Simulation summary

| Formula | Space group | Case | Functional | Remark | Result |
|---|---|---|---|---|---|
| Pd2Ge | No. 194 | at p = 7.5 GPa | PET-OMat-S (machine-learned potential) | - | volume 14.6 Å³ per atom |
| GaCaGeH | No. 156 | - | PBE | without LO-TO splitting | highest zone-center phonon frequency 1152 cm⁻¹ |
| MoTaSe4 | - | nanosheet | PBE | without LO-TO splitting | highest zone-center phonon frequency 303 cm⁻¹ |
| Na2HCl | No. 166 | -1% biaxial strain parallel to (10-10) | r2SCAN+D3(BJ) | - | calculated smallest direct gap 4.601 eV |
| arsenopyrite iron arsenic sulfide | - | -1% biaxial strain parallel to (100) | LDA | doubtful | hole mass (harmonic mean over directions) 0.889 m_e |
| AlGaN2 | No. 156 | -1% biaxial strain parallel to (0001) | PBE | - | volume 11.0 Å³ per atom |
| TlGaPAs | R3m | - | PET-MAD-S 1.6 (machine-learned potential) | - | shear modulus (Hill average) 28.58 GPa; Young's modulus (Hill average) 73.69 GPa; elastic constant C11 97.12 GPa; elastic constant C12 36.15 GPa; elastic constant C13 34.72 GPa; elastic constant C33 120.8 GPa |
| hafnium titanate | No. 12 | -0.8% biaxial strain parallel to (001) | PET-OMAD-S (machine-learned potential) | - | volume 12.4 Å³ per atom |
| InSc4Y3N8 | No. 6 | - | LAK | - | calculated smallest direct gap 1.095 eV |
| Hf2SrBaO6 | No. 225 | -3.6% (001) biaxial strain, out-of-plane dimension fixed | LAK | - | calculated band gap 4.54 eV |
| cubic perovskite lead titanate | - | relaxed from Pmmm | PW91 | - | energy relative to the Pm-3m structure 0.00 meV/atom |
| VCoO4 | No. 65 | - | PBE | - | density of states within about 0.2 eV of the Fermi level 0.519 states/eV per atom |
| PtSSe | - | nanosheet, in-plane strain: +0.8%, biaxial | GFN1-xTB (tight binding) | - | lowest optical phonon at the zone centre (negative if imaginary) 173.3 cm⁻¹ |
| Fe3Co2Ni | P4/mmm | -1.2% biaxial strain in the (001) plane | MEAM (force field) | - | energy relative to the unstrained cell 0.851 meV/atom; mean in-plane stress, positive in tension -0.909 GPa |
| Cr3MoSr4O12 | No. 123 | - | PBE+U | - | formation energy -2.71 eV per atom |
| Pb2Si2Ge3C | No. 42 | - | PBE | - | density 6.194 g/cm³; mean distance to the nearest neighbour 2.233 Å; lattice constant a 7.283 Å; lattice constant b 8.266 Å; lattice constant c 12.48 Å; mean distance from the Pb site to its first shell of neighbours 2.423 Å |